Relaxed structures from a DFT study of Re on Al's site in Al4Sb3As (P-43m)

They can include metastable forms and reference structures, such as a clean host or a free molecule. Learned potentials proposed many of the starting structures, and made any amorphous part.

A periodic cell (Al23As6ReSb18, charge -1, net moment 3 μB), relaxed in HSE06:
48
Lattice="-6.0351 -6.0351 6.0351 -6.0351 6.0351 6.0351 -6.0351 0 -12.0703" pbc="T T T"
Sb -9.058 0.002 -9.027
Al -7.496 1.485 -7.471
Al -10.579 -1.477 -7.416
As -12.066 -0.001 -6.014
As -6.041 0.028 -6.037
Sb -9.061 3.042 -6.01
Sb -9.044 -3.084 -5.942
Re -10.749 -4.645 -4.67
Al -7.479 -1.442 -4.601
Al -10.623 1.471 -4.569
Al -4.596 1.472 -4.592
Al -13.492 -1.459 -4.534
Sb -12.032 -3.043 -2.983
Sb -6.034 -2.991 -3.002
Sb -15.08 0.01 -2.991
Sb -9.054 -0.003 -3.015
Sb -3.037 0.007 -3.032
Sb -12.068 3.044 -3.009
Al -7.496 1.463 -1.451
Al -10.607 4.671 -1.495
Al -4.574 -1.452 -1.436
Al -10.637 -1.435 -1.43
Al -13.512 1.484 -1.426
Sb -9.044 -2.995 0.012
As -12.064 0.03 0.02
As -6.04 0.001 -0.004
Sb -9.075 3.049 -0.022
Al -4.583 1.433 1.448
Al -1.473 -1.451 1.458
Al -13.551 -1.38 1.475
Al -7.475 -1.446 1.471
Al -10.622 1.481 1.46
Al -7.494 4.575 1.454
Sb -12.089 -2.994 3.014
Sb -6.022 -3.003 3.049
Sb -9.055 0.012 3.029
Sb -15.117 0.161 2.969
Sb -6.036 2.994 3.003
Al -7.512 -4.574 4.575
Al -10.622 -1.453 4.599
Al -7.479 1.449 4.607
Al -13.507 1.466 4.605
Al -4.598 4.574 4.575
As -6.115 5.972 5.96
Sb -9.046 -3.005 6.06
As -12.076 -0.003 6.053
Sb -9.069 2.996 6.063
Al -10.631 1.438 7.514

A periodic cell (Al23As6ReSb18, charge -1, net moment 1 μB), relaxed in HSE06:
48
Lattice="-6.0351 -6.0351 6.0351 -6.0351 6.0351 6.0351 -6.0351 0 -12.0703" pbc="T T T"
Sb -9.059 0.005 -9.024
Al -7.462 1.489 -7.498
Al -10.594 -1.459 -7.422
As -12.073 0.019 -6.019
As -6.044 0.02 -6.034
Sb -9.044 3.037 -6.026
Sb -9.101 -3.063 -5.911
Re -10.723 -4.684 -4.689
Al -7.489 -1.434 -4.591
Al -10.617 1.469 -4.569
Al -4.6 1.476 -4.597
Al -13.479 -1.462 -4.544
Sb -11.965 -3.075 -3.072
Sb -6.041 -2.999 -3.003
Sb -15.069 -0.004 -2.989
Sb -9.048 0.013 -3.003
Sb -3.041 0.018 -3.034
Sb -12.074 3.035 -2.996
Al -10.61 4.644 -1.472
Al -10.635 -1.445 -1.45
Al -4.58 -1.445 -1.444
Al -13.535 1.488 -1.402
Al -7.489 1.471 -1.444
Sb -9.044 -2.994 0.01
As -12.067 0.015 0.011
As -6.035 0.008 0.002
Sb -9.068 3.042 -0.004
Al -1.478 -1.462 1.473
Al -13.55 -1.392 1.478
Al -7.476 -1.443 1.47
Al -4.579 1.445 1.453
Al -10.627 1.471 1.459
Al -7.495 4.588 1.458
Sb -12.082 -2.99 3.021
Sb -6.021 -3.002 3.044
Sb -9.054 0.014 3.028
Sb -15.143 0.133 2.975
Sb -6.038 3.009 3.011
Al -7.514 -4.568 4.571
Al -10.622 -1.442 4.602
Al -13.521 1.453 4.601
Al -7.486 1.461 4.603
Al -4.595 4.579 4.588
As -6.128 5.985 5.982
Sb -9.048 -2.999 6.054
As -12.073 0.006 6.059
Sb -9.076 3.005 6.058
Al -10.622 1.436 7.52

A periodic cell (Al23As6ReSb18, charge +2, net moment 2 μB), relaxed in DD-RSH-CAM:
48
Lattice="-6.0351 -6.0351 6.0351 -6.0351 6.0351 6.0351 -6.0351 0 -12.0703" pbc="T T T"
Al -7.523 -1.485 -10.576
Sb -9.065 -0.02 -9.024
Al -7.482 1.399 -7.472
Sb -9.084 -3.053 -5.972
As -6.036 -0.001 -6.018
Sb -9.028 3.01 -6.045
Re -10.669 -4.655 -4.651
Al -10.62 1.457 -4.587
Al -4.602 1.464 -4.56
Al -7.459 -1.43 -4.527
Sb -11.989 -3.063 -3.062
Sb -15.06 -0.024 -3.031
Sb -9.048 0.026 -3.02
Sb -3.025 0 -3.014
Sb -12.082 3.012 -2.998
Al -16.61 -1.485 -1.481
Al -13.507 1.399 -1.451
Al -10.544 -1.429 -1.421
Al -4.589 -1.436 -1.438
Al -7.472 1.466 -1.44
Al -10.668 4.59 -1.436
Sb -9.049 -3.034 0.024
As -12.046 -0.004 -0.01
As -6.039 0.006 -0.001
Sb -9.04 3.053 -0.019
Al -13.5 -1.444 1.403
Al -7.473 -1.439 1.45
Al -10.59 1.458 1.429
Al -7.486 4.611 1.447
Al -4.601 1.442 1.465
Sb -12.085 -2.983 3.027
Sb -6.03 -3.031 3.004
Sb -9.044 0.006 3.01
Sb -15.119 0.069 2.989
Sb -12.037 3.011 3.011
Sb -6.053 3.03 3.01
Al -7.519 -4.54 4.56
Al -4.653 -1.45 4.598
Al -10.611 -1.434 4.584
Al -13.468 1.503 4.626
Al -7.494 1.465 4.577
Sb -9.073 -3.022 6.046
As -12.065 -0.002 6.034
As -6.039 0.028 6.034
Sb -9.058 3.022 6.029
As -6.056 6.007 6.011
Al -7.467 -1.453 7.426
Al -10.607 1.443 7.476

A periodic cell (Al23As6ReSb18, charge +1, net moment 1 μB), relaxed in DD-RSH-CAM:
48
Lattice="-6.0351 -6.0351 6.0351 -6.0351 6.0351 6.0351 -6.0351 0 -12.0703" pbc="T T T"
Al -7.507 -1.469 -10.581
Sb -9.062 -0.008 -9.028
Al -7.472 1.42 -7.477
Sb -9.095 -3.043 -5.97
As -6.033 0.001 -6.02
Sb -9.027 3.015 -6.039
Re -10.671 -4.622 -4.64
Al -10.62 1.462 -4.58
Al -4.596 1.46 -4.565
Al -7.473 -1.439 -4.548
Sb -12.003 -3.049 -3.067
Sb -15.075 -0.011 -3.022
Sb -9.048 0.02 -3.013
Sb -3.016 0.005 -3.008
Sb -12.08 3.018 -2.989
Al -16.626 -1.469 -1.46
Al -10.577 -1.443 -1.436
Al -4.582 -1.441 -1.434
Al -13.52 1.42 -1.436
Al -7.476 1.465 -1.439
Al -10.637 4.608 -1.447
Sb -9.05 -3.024 0.02
As -12.055 -0.004 -0.003
As -6.036 0.006 0.003
Sb -9.049 3.045 -0.01
Al -13.516 -1.428 1.434
Al -10.604 1.458 1.437
Al -7.477 -1.443 1.454
Al -4.593 1.448 1.461
Al -7.486 4.602 1.451
Sb -12.084 -2.993 3.021
Sb -6.028 -3.017 3.017
Sb -9.049 0.007 3.016
Sb -15.137 0.078 2.968
Sb -12.046 3.02 3.018
Sb -6.042 3.028 3.015
Al -7.504 -4.544 4.579
Al -10.62 -1.439 4.585
Al -4.622 -1.445 4.61
Al -13.5 1.488 4.602
Al -7.491 1.466 4.584
Sb -9.066 -3.007 6.049
As -12.078 0.003 6.03
As -6.04 0.029 6.038
Sb -9.054 3.02 6.046
As -6.04 6.03 6.037
Al -7.466 -1.444 7.458
Al -10.62 1.446 7.483

A periodic cell (Al23As6ReSb18), relaxed in DD-RSH-CAM with forces of up to 0.13 eV/Å left:
48
Lattice="-6.0351 -6.0351 6.0351 -6.0351 6.0351 6.0351 -6.0351 0 -12.0703" pbc="T T T"
Al -7.492 -1.447 -10.593
Sb -9.064 0 -9.031
Al -10.636 -1.447 -7.455
Al -7.477 1.446 -7.479
As -12.061 -6.009 -6.008
Sb -9.093 -3.051 -5.981
As -12.077 0.021 -6.027
As -6.044 0.002 -6.022
Sb -9.045 3.017 -6.031
Re -10.644 -4.607 -4.614
Al -13.503 -1.447 -4.582
Al -7.495 -1.446 -4.572
Al -10.625 1.464 -4.576
Al -4.599 1.46 -4.573
Sb -12.022 -3.059 -3.055
Sb -6.035 -3.006 -3.007
Sb -15.086 -0.002 -3.015
Sb -9.056 0.013 -3.009
Sb -3.02 0.016 -3.006
Sb -12.082 3.018 -2.997
Al -16.645 -1.445 -1.436
Al -10.616 -1.448 -1.446
Al -4.587 -1.44 -1.437
Al -13.531 1.448 -1.432
Al -7.489 1.466 -1.44
Al -10.637 4.607 -1.448
Sb -9.058 -3.013 0.014
As -12.069 0.003 0.001
As -6.039 0.013 0.006
Sb -9.062 3.039 0.003
Al -13.534 -1.425 1.446
Al -7.488 -1.44 1.456
Al -10.625 1.461 1.451
Al -4.588 1.458 1.46
Al -7.492 4.6 1.458
Sb -12.087 -2.996 3.021
Sb -6.041 -3.005 3.026
Sb -9.057 0.013 3.024
Sb -15.139 0.063 2.983
Sb -6.038 3.033 3.025
Al -7.493 -4.562 4.596
Al -10.63 -1.436 4.593
Al -13.528 1.467 4.592
Al -7.49 1.469 4.595
Sb -9.063 -2.998 6.044
As -12.085 0.012 6.041
Sb -9.057 3.029 6.055
Al -10.629 1.456 7.495

A periodic cell (Al23As6ReSb18, charge -1, net moment 1 μB), relaxed in DD-RSH-CAM:
48
Lattice="-6.0351 -6.0351 6.0351 -6.0351 6.0351 6.0351 -6.0351 0 -12.0703" pbc="T T T"
Sb -9.065 0.002 -9.021
Al -7.457 1.491 -7.508
Al -10.595 -1.465 -7.413
As -12.073 0.015 -6.014
As -6.04 0.025 -6.044
Sb -9.039 3.032 -6.027
Sb -9.092 -3.06 -5.902
Re -10.711 -4.688 -4.697
Al -7.48 -1.429 -4.599
Al -10.617 1.471 -4.571
Al -4.599 1.475 -4.6
Al -13.477 -1.464 -4.538
Sb -11.952 -3.083 -3.079
Sb -6.045 -2.999 -3.005
Sb -15.069 0 -2.988
Sb -9.049 0.009 -3.01
Sb -3.043 0.019 -3.032
Sb -12.075 3.03 -2.992
Al -10.637 -1.448 -1.455
Al -10.606 4.649 -1.479
Al -4.585 -1.446 -1.442
Al -13.535 1.488 -1.396
Al -7.49 1.47 -1.446
Sb -9.044 -2.996 0.003
As -12.065 0.014 0.01
As -6.038 0.009 0.002
As -0.099 -0.05 -0.043
Sb -9.071 3.042 -0.006
Al -1.483 -1.466 1.476
Al -13.551 -1.389 1.475
Al -7.478 -1.445 1.465
Al -4.581 1.447 1.454
Al -10.628 1.469 1.459
Al -7.495 4.59 1.459
Sb -12.083 -2.99 3.016
Sb -6.027 -3 3.049
Sb -9.053 0.014 3.03
Sb -15.14 0.142 2.97
Sb -6.036 3.014 3.015
Al -7.517 -4.569 4.578
Al -10.627 -1.439 4.604
Al -13.519 1.449 4.599
Al -7.483 1.461 4.608
Al -4.593 4.582 4.595
Sb -9.051 -2.994 6.056
As -12.076 0.007 6.061
Sb -9.08 3.002 6.061
Al -10.628 1.437 7.523

A periodic cell (Al23As6ReSb18, charge -2), relaxed in DD-RSH-CAM:
48
Lattice="-6.0351 -6.0351 6.0351 -6.0351 6.0351 6.0351 -6.0351 0 -12.0703" pbc="T T T"
Al -7.507 -1.476 -10.573
Sb -9.054 0 -9.02
Al -7.427 1.507 -7.535
Al -10.592 4.565 -7.493
Al -10.564 -1.487 -7.408
As -6.048 0.008 -6.059
As -12.064 0.001 -6.025
Sb -9.019 3.022 -6.032
Sb -9.158 -3.14 -5.873
Re -10.827 -4.822 -4.813
Al -7.509 -1.472 -4.648
Al -10.607 1.458 -4.579
Al -4.605 1.465 -4.632
Al -13.451 -1.492 -4.534
Sb -11.904 -3.144 -3.146
Sb -3.045 0.022 -3.055
Sb -6.054 -3.004 -3.012
Sb -15.042 -0.011 -2.995
Sb -9.04 -0.015 -3.021
Sb -12.059 3.02 -2.988
Al -10.664 -1.476 -1.491
Al -4.569 -1.465 -1.461
Al -7.487 1.458 -1.462
Al -10.58 4.662 -1.502
Al -13.541 1.501 -1.38
Sb -9.042 -2.997 -0.015
As -12.062 0.002 -0.002
As -6.031 -0.01 -0.018
Sb -9.065 3.033 -0.016
Al -4.574 1.419 1.437
Al -10.637 1.465 1.448
Al -7.476 -1.456 1.456
Al -13.562 -1.374 1.486
Al -7.488 4.574 1.457
Sb -15.192 0.172 2.905
Sb -12.079 -2.995 3.005
Sb -6.004 -3.003 3.028
Sb -9.05 0.011 3.019
Sb -6.018 2.991 3.002
Al -7.513 -4.547 4.553
Al -10.623 -1.447 4.597
Al -13.545 1.413 4.566
Al -7.473 1.45 4.603
As -6.228 5.884 5.876
Sb -9.048 -3.004 6.049
As -12.081 -0.005 6.052
Sb -9.073 2.984 6.065
Al -10.62 1.405 7.514

A periodic cell (Al23As6ReSb18, charge +4), relaxed in DD-RSH-CAM:
48
Lattice="-6.0351 -6.0351 6.0351 -6.0351 6.0351 6.0351 -6.0351 0 -12.0703" pbc="T T T"
Sb -9.052 -0.007 -9.046
Al -7.52 1.383 -7.43
Sb -9.164 -3.107 -5.954
As -6.027 0.008 -6.024
Sb -9.03 3.037 -6.033
As -12.057 6.02 -6.026
Re -10.648 -4.643 -4.625
Al -10.64 1.472 -4.595
Al -7.433 -1.391 -4.533
Al -4.619 1.45 -4.537
Sb -11.938 -3.11 -3.1
Sb -15.07 -0.022 -3.02
Sb -9.077 0.019 -3.047
Sb -3.038 -0.017 -3.008
Sb -12.092 3.045 -3.007
Al -16.624 -1.471 -1.47
Al -13.464 1.373 -1.483
Al -10.537 -1.387 -1.375
Al -4.611 -1.435 -1.441
Al -7.463 1.45 -1.441
Al -10.676 4.586 -1.423
Sb -9.067 -3.081 0.016
As -12.038 0.011 0.008
As -6.046 -0.003 -0.006
Sb -9.013 3.057 -0.032
Al -13.459 -1.451 1.411
Al -7.468 -1.428 1.442
Al -10.556 1.465 1.416
Al -7.477 4.626 1.446
Al -1.494 -1.472 1.458
Al -4.628 1.443 1.463
Sb -15.142 0.104 2.946
Sb -6.044 -3.059 3.01
Sb -9.046 -0.008 3.007
Sb -12.056 2.98 2.972
Sb -6.062 3.03 3.011
Sb -12.068 -2.987 3.055
Al -4.697 -1.384 4.544
Al -7.513 -4.581 4.579
Al -10.588 -1.436 4.607
Al -7.5 1.467 4.568
Al -13.415 1.488 4.663
As -6.045 0.044 6.034
Sb -9.082 3.015 6.014
Sb -9.056 -3.054 6.06
As -12.037 -0.014 6.052
Al -7.49 -1.414 7.409
Al -10.597 1.444 7.48

A periodic cell (Al23As6ReSb18, charge +4), relaxed in DD-RSH-CAM:
48
Lattice="-6.0351 -6.0351 6.0351 -6.0351 6.0351 6.0351 -6.0351 0 -12.0703" pbc="T T T"
Al -7.493 1.4 -7.461
Sb -9.127 -3.056 -5.971
As -6.035 0.005 -6.033
Sb -9.032 3.017 -6.039
Re -10.669 -4.65 -4.644
Al -4.62 1.448 -4.551
Al -10.645 1.469 -4.594
Al -7.425 -1.397 -4.533
Sb -11.965 -3.067 -3.067
Sb -15.065 -0.021 -3.016
Sb -9.072 0.019 -3.045
Sb -3.039 -0.012 -3.015
Sb -12.088 3.023 -2.993
Al -16.621 -1.472 -1.472
Al -13.484 1.393 -1.452
Al -10.544 -1.398 -1.386
Al -4.601 -1.432 -1.435
Al -7.461 1.454 -1.445
Al -10.672 4.598 -1.432
Sb -9.062 -3.068 0.023
As -12.043 0.001 0.001
As -6.047 -0.003 -0.01
Sb -9.029 3.043 -0.032
Al -13.479 -1.433 1.413
Al -7.461 -1.432 1.44
Al -4.623 1.435 1.449
Al -10.569 1.457 1.42
Al -7.474 4.627 1.439
Al -1.481 -1.479 1.479
Sb -12.079 -2.988 3.032
Sb -6.035 -3.05 3.011
Sb -9.045 -0.006 3.016
Sb -3.029 -0.014 3.027
Sb -15.132 0.085 2.983
Sb -12.04 2.992 2.985
Sb -6.052 3.021 3.012
Al -7.51 -4.576 4.575
Al -10.607 -1.438 4.596
Al -4.68 -1.404 4.577
Al -7.488 1.46 4.58
Al -13.419 1.5 4.654
Sb -9.065 -3.043 6.049
As -12.044 -0.008 6.041
As -6.046 0.036 6.038
Sb -9.075 3.017 6.028
As -6.048 5.998 6.018
Al -7.47 -1.432 7.419
Al -10.602 1.434 7.479

A periodic cell (Al23As6ReSb18, charge -3, net moment 1 μB), relaxed in DD-RSH-CAM with forces of up to 0.14 eV/Å left:
48
Lattice="-6.0351 -6.0351 6.0351 -6.0351 6.0351 6.0351 -6.0351 0 -12.0703" pbc="T T T"
Al -7.488 -1.447 -10.591
Sb -9.053 0.009 -9.029
Al -7.445 1.523 -7.531
Al -10.553 -1.488 -7.41
As -6.043 0.028 -6.071
As -12.068 -0.01 -6.025
Sb -9.036 3.03 -6.02
Sb -9.138 -3.144 -5.893
Re -10.796 -4.766 -4.782
Al -7.502 -1.468 -4.678
Al -10.617 1.463 -4.584
Al -4.589 1.457 -4.63
Al -13.456 -1.496 -4.519
Sb -11.928 -3.149 -3.12
Sb -3.033 0.005 -3.053
Sb -6.073 -3.008 -3.02
Sb -15.045 0.001 -2.992
Sb -9.053 -0.039 -3.035
Sb -12.055 3.031 -3
Sb -6.052 3.02 -3.042
Al -10.693 -1.473 -1.483
Al -4.571 -1.486 -1.47
Al -7.501 1.438 -1.47
Al -10.582 4.685 -1.517
Al -16.634 -1.438 -1.436
Al -13.538 1.513 -1.385
Sb -9.045 -3.003 -0.033
As -12.075 0.016 0.009
As -6.031 -0.022 -0.029
Sb -9.081 3.023 -0.027
Al -7.483 -1.466 1.445
Al -4.582 1.419 1.426
Al -13.576 -1.361 1.492
Al -10.64 1.463 1.456
Al -7.487 4.537 1.456
Sb -15.184 0.193 2.909
Sb -6.01 -3 3.033
Sb -9.053 -0.002 3.023
Sb -6.002 2.984 3.008
Al -7.498 -4.566 4.568
Al -10.631 -1.472 4.595
Al -13.532 1.392 4.576
Al -7.47 1.449 4.602
As -6.172 5.927 5.913
Sb -9.043 -3.01 6.046
As -12.072 -0.03 6.066
Sb -9.068 2.982 6.071
Al -10.624 1.408 7.515

A periodic cell (Al23As6ReSb18, charge +3, net moment 1 μB), relaxed in DD-RSH-CAM:
48
Lattice="-6.0351 -6.0351 6.0351 -6.0351 6.0351 6.0351 -6.0351 0 -12.0703" pbc="T T T"
Al -7.504 1.393 -7.47
Al -10.576 4.546 -7.51
Sb -9.127 -3.077 -5.981
As -6.039 -0.006 -6.035
Sb -9.022 3.017 -6.039
Re -10.678 -4.659 -4.637
Al -10.625 1.472 -4.594
Al -4.619 1.452 -4.561
Al -7.435 -1.408 -4.522
Sb -11.973 -3.077 -3.042
Sb -15.064 -0.024 -3.02
Sb -9.055 0.031 -3.034
Sb -3.025 0.002 -3.014
Sb -12.091 3.011 -3.003
Al -10.547 -1.399 -1.408
Al -4.594 -1.432 -1.449
Al -13.485 1.394 -1.445
Al -7.472 1.466 -1.443
Al -10.673 4.582 -1.443
Sb -9.053 -3.056 0.019
As -12.044 0.002 0.006
As -6.035 0.011 -0.017
Sb -9.038 3.056 -0.025
Al -13.49 -1.443 1.41
Al -7.457 -1.413 1.444
Al -10.575 1.463 1.426
Al -7.487 4.61 1.441
Al -1.495 -1.488 1.481
Al -4.613 1.44 1.459
Sb -12.077 -2.987 3.038
Sb -6.036 -3.041 3.001
Sb -9.048 0 3.01
Sb -3.034 -0.02 3.034
Sb -15.127 0.076 3.001
Sb -12.038 2.998 2.999
Sb -6.053 3.035 3.005
Al -7.503 -4.565 4.57
Al -10.605 -1.429 4.6
Al -4.67 -1.417 4.591
Al -13.444 1.492 4.634
Al -7.488 1.471 4.575
As -12.058 -0.007 6.044
As -6.041 0.042 6.036
Sb -9.073 3.014 6.019
As -6.048 5.993 6.018
Sb -9.054 -3.037 6.053
Al -7.466 -1.429 7.426
Al -10.603 1.438 7.477

A periodic cell (Al23As6ReSb18, net moment 2 μB), relaxed in DD-RSH-CAM:
48
Lattice="-6.0351 -6.0351 6.0351 -6.0351 6.0351 6.0351 -6.0351 0 -12.0703" pbc="T T T"
Sb -9.058 -0.018 -9.024
Al -7.447 1.457 -7.518
Al -10.616 -1.47 -7.422
As -12.069 0.015 -6.024
As -6.023 0.021 -6.048
Sb -9.02 3.019 -6.04
Sb -9.058 -3.029 -5.898
Re -10.727 -4.695 -4.75
Al -13.471 -1.468 -4.569
Al -7.444 -1.413 -4.568
Al -10.611 1.463 -4.579
Al -4.592 1.473 -4.595
Sb -11.93 -3.067 -3.08
Sb -15.067 -0.018 -3
Sb -9.037 0.019 -3.011
Sb -3.039 0.003 -3.037
Sb -12.074 3.016 -2.986
Al -10.607 4.646 -1.491
Al -4.577 -1.451 -1.441
Al -10.591 -1.445 -1.445
Al -13.531 1.447 -1.404
Al -7.472 1.468 -1.444
Sb -9.031 -3.007 0.013
As -12.052 0 0.002
As -6.03 0 -0.002
Sb -9.059 3.047 -0.026
Al -10.606 1.464 1.44
Al -7.49 4.588 1.445
Al -7.461 -1.451 1.464
Al -13.537 -1.399 1.458
Al -4.58 1.433 1.453
Sb -12.08 -2.99 3.012
Sb -6.014 -3.021 3.039
Sb -9.045 0.003 3.016
Sb -15.131 0.153 2.952
Sb -12.052 3.025 3.02
Sb -6.04 3.004 2.999
Al -7.525 -4.568 4.562
Al -10.616 -1.446 4.592
Al -13.503 1.467 4.596
Al -7.482 1.452 4.591
Al -4.578 4.548 4.572
As -12.076 -0.004 6.038
Sb -9.081 2.982 6.044
As -6.159 5.933 5.965
Sb -9.049 -3.007 6.056
Al -10.625 1.421 7.503
Al -7.536 4.526 7.515

A periodic cell (Al23As6ReSb18, charge -2, net moment 4 μB), relaxed in DD-RSH-CAM:
48
Lattice="-6.0351 -6.0351 6.0351 -6.0351 6.0351 6.0351 -6.0351 0 -12.0703" pbc="T T T"
Sb -9.041 0.001 -9.044
Al -7.471 1.491 -7.486
Al -10.557 -1.479 -7.432
Sb -9.052 -3.094 -5.954
As -12.059 -0.014 -6.024
As -6.03 0.021 -6.047
Sb -9.052 3.03 -6.02
Re -10.721 -4.606 -4.672
Al -7.482 -1.451 -4.634
Al -10.618 1.466 -4.584
Al -4.58 1.459 -4.605
Al -13.477 -1.473 -4.526
Sb -12.001 -3.07 -3.01
Sb -6.051 -3.004 -3.009
Sb -15.07 0.004 -2.997
Sb -9.054 -0.02 -3.027
Sb -3.016 0.004 -3.034
Sb -12.057 3.033 -3.021
Al -4.569 -1.469 -1.455
Al -7.494 1.445 -1.463
Al -10.596 4.659 -1.504
Al -10.655 -1.445 -1.44
Al -13.509 1.491 -1.426
Sb -9.036 -3.007 -0.011
As -12.069 0.023 0.019
As -6.03 -0.011 -0.016
Sb -9.073 3.029 -0.023
Al -4.568 1.43 1.43
Al -7.485 4.557 1.447
Al -7.474 -1.458 1.456
Al -13.561 -1.386 1.48
Al -10.629 1.47 1.46
Sb -15.159 0.147 2.932
Sb -12.082 -3.012 3.002
Sb -6.02 -3.006 3.041
Sb -9.052 0.003 3.024
Sb -6.019 2.985 2.998
Al -7.471 -4.606 4.592
Al -10.621 -1.465 4.594
Al -13.53 1.414 4.575
Al -7.468 1.442 4.603
Al -4.593 4.581 4.586
Sb -9.028 -3.011 6.039
As -12.071 -0.013 6.049
As -6.047 5.995 6.006
Sb -9.061 2.99 6.059
Al -10.627 1.429 7.51
Al -7.477 4.591 7.473

A periodic cell (Al23As6ReSb18, charge -1, net moment 3 μB), relaxed in DD-RSH-CAM:
48
Lattice="-6.0351 -6.0351 6.0351 -6.0351 6.0351 6.0351 -6.0351 0 -12.0703" pbc="T T T"
Sb -9.058 0.001 -9.027
Al -7.497 1.486 -7.469
Al -10.577 -1.479 -7.413
As -12.066 -0.002 -6.014
As -6.041 0.028 -6.038
Sb -9.062 3.042 -6.009
Sb -9.038 -3.084 -5.938
Re -10.751 -4.647 -4.672
Al -7.476 -1.44 -4.602
Al -10.625 1.47 -4.57
Al -4.597 1.472 -4.594
Al -13.49 -1.458 -4.533
Sb -12.034 -3.038 -2.976
Sb -6.033 -2.991 -3.002
Sb -15.08 0.01 -2.99
Sb -9.054 -0.003 -3.015
Sb -3.039 0.007 -3.034
Sb -12.067 3.044 -3.01
Al -7.495 1.462 -1.451
Al -10.607 4.673 -1.496
Al -4.574 -1.451 -1.435
Al -10.638 -1.432 -1.426
Al -13.51 1.484 -1.426
Sb -9.044 -2.995 0.012
As -12.064 0.032 0.022
As -6.041 0.001 -0.005
Sb -9.075 3.05 -0.023
Al -4.583 1.431 1.446
Al -1.474 -1.453 1.455
Al -13.55 -1.381 1.474
Al -7.474 -1.445 1.471
Al -10.622 1.482 1.461
Al -7.494 4.576 1.453
Sb -12.089 -2.994 3.014
Sb -9.055 0.012 3.028
Sb -15.113 0.164 2.968
Sb -6.037 2.991 3
Sb -6.022 -3.002 3.05
Al -7.512 -4.577 4.573
Al -10.622 -1.452 4.6
Al -7.478 1.449 4.608
Al -13.506 1.466 4.606
Al -4.601 4.571 4.572
As -6.119 5.965 5.955
Sb -9.044 -3.005 6.06
As -12.076 -0.004 6.052
Sb -9.072 2.994 6.062
Al -10.633 1.437 7.515

A periodic cell (Al23As6ReSb18, charge -1, net moment 5 μB), relaxed in DD-RSH-CAM with forces of up to 0.11 eV/Å left:
48
Lattice="-6.0351 -6.0351 6.0351 -6.0351 6.0351 6.0351 -6.0351 0 -12.0703" pbc="T T T"
Al -10.582 -1.434 -7.458
Al -7.484 1.499 -7.492
As -6.03 0.039 -6.051
Sb -9.033 -2.977 -5.999
As -12.07 0.004 -6.02
Sb -9.061 3.032 -6.013
Re -10.725 -4.657 -4.664
Al -7.471 -1.41 -4.601
Al -10.623 1.464 -4.571
Al -4.588 1.468 -4.604
Al -13.508 -1.435 -4.536
Sb -12.046 -2.971 -2.977
Sb -6.057 -2.998 -3.007
Sb -15.094 0.023 -2.986
Sb -9.05 0.009 -3.007
Sb -3.041 0.005 -3.042
Sb -12.066 3.033 -3.01
Al -10.605 4.617 -1.457
Al -4.584 -1.453 -1.449
Al -10.638 -1.405 -1.414
Al -13.528 1.497 -1.418
Al -7.488 1.464 -1.446
Sb -9.046 -2.992 0.001
As -12.082 0.038 0.038
As -6.037 -0.002 -0.006
Sb -9.075 3.014 0.009
Al -1.476 -1.468 1.447
Al -4.582 1.448 1.428
Al -13.541 -1.417 1.485
Al -7.478 -1.444 1.466
Al -10.626 1.465 1.484
Al -7.496 4.572 1.453
Sb -12.066 -3.011 3.014
Sb -9.053 0 3.039
Sb -3.016 0.027 3.009
Sb -6.036 2.993 3
Sb -6.03 -2.995 3.051
Sb -15.066 0.039 3.059
Al -7.511 -4.594 4.568
Al -10.622 -1.453 4.605
Al -13.506 1.446 4.617
Al -7.483 1.454 4.606
Al -4.604 4.565 4.574
As -6.145 5.937 5.937
Sb -9.034 -3.001 6.05
As -12.066 -0.006 6.069
Sb -9.085 2.995 6.056
Al -10.639 1.446 7.522

A periodic cell (Al23As6ReSb18, charge +1, net moment 3 μB), relaxed in DD-RSH-CAM:
48
Lattice="-6.0351 -6.0351 6.0351 -6.0351 6.0351 6.0351 -6.0351 0 -12.0703" pbc="T T T"
Sb -9.065 -0.03 -9.02
Al -7.466 1.431 -7.505
Al -10.65 -1.479 -7.433
Sb -9.03 3.02 -6.05
As -12.068 0.014 -6.026
As -6.035 0.018 -6.038
Sb -9.052 -3.034 -5.901
Re -10.718 -4.723 -4.716
Al -13.481 -1.476 -4.609
Al -10.613 1.459 -4.582
Al -4.604 1.482 -4.587
Al -7.441 -1.411 -4.541
Sb -11.936 -3.05 -3.05
Sb -15.053 -0.03 -3.008
Sb -9.034 0.031 -3.012
Sb -3.054 0.001 -3.045
Sb -12.084 3.018 -2.999
Al -10.647 4.628 -1.474
Al -10.555 -1.428 -1.427
Al -4.583 -1.44 -1.44
Al -13.519 1.429 -1.419
Al -7.469 1.477 -1.443
Sb -9.031 -3.011 0.027
As -12.042 0.006 -0.003
As -6.036 0.006 -0.004
Sb -9.054 3.06 -0.033
Al -13.526 -1.41 1.42
Al -10.592 1.469 1.438
Al -7.493 4.601 1.443
Al -7.459 -1.442 1.463
Al -4.592 1.43 1.46
Sb -12.087 -2.971 3.018
Sb -6.02 -3.033 3.026
Sb -9.04 0.005 3.015
Sb -15.086 0.135 3.009
Sb -12.039 3.023 3.018
Sb -6.054 3.006 2.994
Al -7.545 -4.567 4.538
Al -4.577 4.542 4.55
Al -10.61 -1.436 4.592
Al -13.461 1.497 4.634
Al -7.485 1.455 4.587
As -6.16 5.939 5.943
Sb -9.061 -3.024 6.048
As -12.061 -0.004 6.049
Sb -9.081 2.991 6.031
Al -10.607 1.424 7.499
Al -7.545 4.528 7.509
